Computed values

Nb2Mo2Cr6CoNi in P2/m; HSEsol; density of states within about 0.4 eV of the Fermi level: 0.712 states/eV per atom
Fe5Ge2 in C2/m, spins ferromagnetic; r²SCAN; density of states within about 0.2 eV of the Fermi level: 0.517 states/eV per atom; spin polarisation near the Fermi level: -38.83 %; largest spin moment on one atom: 2.701 μB